Crystal & Symmetry & Theory & Remark & Result & experiment \\
\hline
La2Mn3RuSi4 & No. 12 & DFT-r2SCAN & - & volume 18.2 Å³/atom & - \\
sodium bifluoride & No. 166 & DFT-PBE & - & computed least direct gap 6.96 eV & - \\
MgNiSn & No. 216 & DFT-r2SCAN & - & bulk modulus 87 GPa & - \\
MnNiSb & P63/mmc & DFT-r2SCAN & - & density 8.38 g/cm³; energy above competing phases 270 meV/atom; cohesive energy 3.59 eV/atom; states at Fermi level 0.61 per eV per atom & MnNiSb (C1_b half-Heusler, F-43m): density = 7530 kg/m³, or 7.53 g/cm³ \\
Be2(SO4)F2 & No. 5 & DFT-r2SCAN & - & static dielectric constant 4.4 & - \\
Sr3Sc2O5Cl2 & No. 139 & DFT-HSE06 & - & computed band gap 5.79 eV & - \\
SrZnBi2 & No. 139 & DFT-r2SCAN & - & net magnetic moment 0.00 μB/atom & - \\
CaMn3C4 & No. 215 & DFT-r2SCAN & - & volume 12.7 Å³/atom & - \\
Mg3Sb2 & P42/nmc & r2SCAN+rVV10 & - & formation energy -0.48 eV/atom & Mg3Sb2 (P-3m1): formation enthalpy = -68 kcal/mol \\
KSiBO4 & No. 166 & r2SCAN+rVV10 & - & bulk modulus 103 GPa & - \\
La2MnN3 & No. 71 & DFT-HSE06 & - & volume 15.2 Å³/atom & - \\
KCoCl3 & No. 15 & r2SCAN+rVV10 & - & largest atomic moment 2.49 μB; magnetisation 0.00 T; lead of parallel spins over the best other order -94.8 meV per magnetic atom & - \\
lithium nickel fluorosulfate & No. 2 & DFT-r2SCAN & - & density 3.50 g/cm³; energy above competing phases 3 meV/atom; cohesive energy 4.53 eV/atom & - \\
K2AgFeF6 & No. 225 & DFT-r2SCAN & - & largest atomic moment 3.98 μB; magnetisation 0.00 T; lead of parallel spins over the best other order -10.5 meV per magnetic atom & - \\
Na2LiNb2O6 & No. 148 & DFT-r2SCAN & - & formation energy -2.54 eV/atom & - \\
LuCuGeSe4 & No. 74 & r2SCAN+rVV10 & - & computed band gap 0.00 eV & - \\
zinc perrhenate & No. 164 & optB86b-vdW & - & computed band gap 4.01 eV & - \\
MnFeBO4 & No. 62 & DFT-r2SCAN & - & largest atomic moment 3.97 μB; magnetisation 0.00 T; lead of parallel spins over the best other order -196 meV per magnetic atom & - \\
Na3Li2BO4 & No. 15 & DFT-PBE & - & net magnetic moment 0.00 μB/atom & - \\
Co3InGe2 & No. 191 & DFT-r2SCAN & - & volume 14.3 Å³/atom & - \\
MnF3 & I41/a & r2SCAN+U & - & largest atomic moment 3.30 μB; magnetisation 0.66 T & MnF3 (monoclinic, C2/c): ordered moment = 4 μB (for Mn, neutron diffraction) \\
MgGe(BO3)2 & R-3 & DFT-PBE & - & computed least direct gap 4.30 eV & - \\
Rb2KCoF6 & No. 71 & r2SCAN+U & - & formation energy -2.75 eV/atom & - \\
KCuThTe3 & No. 63 & r2SCAN+rVV10 & - & computed band gap 1.28 eV & - \\
Be2SiC2 & No. 137 & DFT-r2SCAN & - & formation energy -0.11 eV/atom & - \\
Mn2MoO5 & I41/amd & DFT-r2SCAN & - & volume 13.8 Å³/atom & - \\
Ra2HgWO6 & No. 225 & r2SCANh & - & volume 15.5 Å³/atom & - \\
BaPtHg & No. 62 & DFT-r2SCAN & - & volume 26.8 Å³/atom & - \\
CuZnFe4O8 & No. 160 & DFT-r2SCAN & the magnetic order is undecided & largest atomic moment 3.84 μB; magnetisation 0.87 T; size of the spin polarisation at Fermi level 100 %; lead of parallel spins over the best other order -178 meV per magnetic atom & Cu0.5Zn0.5Fe2O4 (alloy, Fd-3m): saturation moment per atom = 0.671 μB \\
Mn3F8 & No. 12 & r2SCAN+U & - & computed least direct gap 1.07 eV & - \\
Sr2SbCl & No. 141 & HSEsol & - & computed least direct gap 1.37 eV; computed band gap with spin-orbit coupling 1.33 eV; density 4.09 g/cm³; energy above competing phases 73 meV/atom & - \\
s-triazine (C3H3N3) & No. 167 & r2SCAN+rVV10 & - & density 1.52 g/cm³; cohesive energy 4.87 eV/atom & - \\